{"formula": "an adlayer of OH on Al-terminated Al3Ti(110)", "case": "1.4 nm² cell", "xc": "r2SCAN+rVV10//rev-vdW-DF2", "remark": "not checked against measurements; the surface itself rearranges", "mean energy of formation per adsorbate from H2O(g) and H2(g) at 10.7 per nm² [eV]": -1.52, "mean energy of formation per adsorbate from H2O(g) and H2(g) at 12.9 per nm² [eV]": -1.54, "mean energy of formation per adsorbate from H2O(g) and H2(g) at 15.0 per nm² [eV]": -1.48}
{"formula": "NH* on Al-terminated θ-CuAl2(001)", "case": "1.46 nm² cell", "xc": "optB88-vdW//rev-vdW-DF2", "remark": "not checked against measurements; the surface itself rearranges; lies above a mixture of thinner and denser layers in rev-vdW-DF2", "mean energy of formation per adsorbate from NH3(g) and H2(g) at 6.8 per nm² [eV]": -1.44}
{"formula": "adlayer of Me-amd on Ni/Si-terminated NiSi(010) (axes b < a < c)", "case": "1.73 nm² cell, Me-amd: N,N'-dimethylacetamidinate", "xc": "optB88-vdW//rev-vdW-DF2", "remark": "not checked against measurements; a forced packing, past saturation", "average formation energy per adsorbate at a coverage of 4.0 nm⁻², relative to gas-phase CH4, NH3 and H2 [eV]": 3.16}
{"formula": "Al(CH3) adlayer on the Mo(111) surface", "case": "1.2 nm² cell", "xc": "optB88-vdW//rev-vdW-DF2", "remark": "not checked against measurements", "mean formation energy per adsorbate at 0.8 per nm², against Al(s), CH4(g) and H2(g) [eV]": -1.15, "mean formation energy per adsorbate at 2.5 per nm², against Al(s), CH4(g) and H2(g) [eV]": -1.24, "mean formation energy per adsorbate at 4.2 per nm², against Al(s), CH4(g) and H2(g) [eV]": -1.23, "mean formation energy per adsorbate at 5.8 per nm², against Al(s), CH4(g) and H2(g) [eV]": -1.14, "mean formation energy per adsorbate at 6.7 per nm², against Al(s), CH4(g) and H2(g) [eV]": -1.12, "mean formation energy per adsorbate at 8.3 per nm², against Al(s), CH4(g) and H2(g) [eV]": -0.93}
{"formula": "N(CH3)2/t-MoSi2(112), Si-terminated surface", "case": "1.24 nm² cell", "xc": "rev-vdW-DF2", "remark": "not checked against measurements", "average formation energy per adsorbate at a coverage of 0.8 nm⁻², relative to gas-phase CH4, NH3 and H2 [eV]": 0.63, "average formation energy per adsorbate at a coverage of 1.6 nm⁻², relative to gas-phase CH4, NH3 and H2 [eV]": 0.63, "average formation energy per adsorbate at a coverage of 2.4 nm⁻², relative to gas-phase CH4, NH3 and H2 [eV]": 0.67, "average formation energy per adsorbate at a coverage of 3.2 nm⁻², relative to gas-phase CH4, NH3 and H2 [eV]": 0.71, "average formation energy per adsorbate at a coverage of 4.0 nm⁻², relative to gas-phase CH4, NH3 and H2 [eV]": 0.77, "average formation energy per adsorbate at a coverage of 4.8 nm⁻², relative to gas-phase CH4, NH3 and H2 [eV]": 0.87}
{"formula": "HCOO adlayer on the Ru(10-11) surface", "case": "0.93 nm² cell", "xc": "r2SCAN+rVV10//rev-vdW-DF2", "average formation energy per adsorbate at a coverage of 7.6 nm⁻², relative to gas-phase H2O, CH4 and H2 [eV]": 0.68, "average formation energy per adsorbate at a coverage of 8.6 nm⁻², relative to gas-phase H2O, CH4 and H2 [eV]": 1.05, "average formation energy per adsorbate at a coverage of 10.8 nm⁻², relative to gas-phase H2O, CH4 and H2 [eV]": 1.67}
{"formula": "atomic I overlayer on the Co-Si co-terminated (110) face of CoSi2", "case": "1.21 nm² cell", "xc": "r2SCAN+rVV10//rev-vdW-DF2", "remark": "not checked against measurements", "E_f per adsorbate at 5.8 nm⁻² (average, referenced to I2(g)) [eV]": -1.67, "E_f per adsorbate at 6.6 nm⁻² (average, referenced to I2(g)) [eV]": -1.58, "E_f per adsorbate at 7.4 nm⁻² (average, referenced to I2(g)) [eV]": -1.49}
{"formula": "CH3O adlayer on the Rh(211) surface", "case": "1.07 nm² cell", "xc": "r2SCAN+rVV10//rev-vdW-DF2", "remark": "the surface itself rearranges; the slab's lower magnetic state isn't used", "average formation energy per adsorbate at a coverage of 10.3 nm⁻², relative to gas-phase CH4, H2O and H2 [eV]": 1.17}